Computed values

## Sr3LaAgMn2O9 [P321]
r2SCAN meta-GGA results
compression modulus: 123 GPa